Crystal & Space group & Method & Remark & Energy of formation [eV/atom] \\
\hline
SrPdSe & I4_1md & AM05 & doubtful: it includes the strain energy of another functional's geometry & -1.17 \\
CsPdO6I & P312 & LDA & doubtful: it includes the strain energy of another functional's geometry & -0.88 \\
CaK2Se2 & P-3m1 & RPA@r2SCAN & - & -1.54 \\
Co5Mo3 & P4/mmm & PET-OMat-S (machine-learned potential) & - & 0.14 \\
Cd4S3Se & Pmm2 & r2SCAN+rVV10 & - & -0.60 \\
Sc2PdAu & P4/mmm & PET-OMat-S (machine-learned potential) & - & -0.85 \\
Y2Ni3RhB4C2 & C222 & TM & doubtful: it includes the strain energy of another functional's geometry & -0.57 \\
MgCdCl2 & P63/mmc & optB86b-vdW & - & -1.41 \\
PtWSe4 & C2/m & rVV10 & - & -0.15 \\
Fe7Mo6 mu phase & - & PBEsol & doubtful & -0.06 \\
WSnS4 & Cm & HSE06 & doubtful: it includes the strain energy of another functional's geometry & -0.27 \\
AlRuNi2C & P4/mmm & PET-OMat-S (machine-learned potential) & - & -0.22 \\
cubic LaTiO3 & Pm-3m & PBEsol & - & -3.31 \\
Ti9Cd3CN2 & P-3m1 & SevenNet-0 (machine-learned potential) & - & -0.71 \\
Sr3Ni2O5 & Immm & r2SCAN & - & -2.27 \\
CaYSeS & P4mm & PBEsol & - & -2.05 \\